- TaTi5C4Si2 (P-3m1, #164), neutral missing Ta atom, 48-atom cell, from the pure elements: PET-MAD-S 1.6 (machine-learned potential) defect formation energy 6.08 eV
- HfTi2Se(110) (Cmcm, #63), 9.9 Å film: HSE (remark: doubtful: it includes the strain energy of another functional's geometry) surface energy 2.01 J/m2
- Sn3Ge3Se2S2Te2 (Cm, #8): SG4 calculated band gap 0.00 eV
- Tl2HgGeTe4 (I-42m, #121): GGA-PBEsol energy of formation -0.17 eV/atom